Computed values

formula, case, theory, remark, Bader charge of the attacked B [e], Bader charge of the leaving O [e], Bader charge of the molecule's F [e], Bader charge of the transferred H [e]
B- and P-doped silica glass with B:P:Si = 3:2:14 (simulated as Si28B6P4O75), "reaction B-O + HF → B-F + H-O of one molecule with one B-O bond, product structure for a typical bond of length 1.35 Å, where the B under attack has 3 O neighbors and the departing O has 1 B and 1 Si, at 142° to the bond", r²SCAN+rVV10, the glass is a bond-switching model, 2.45, -1.45, -0.85, 0.66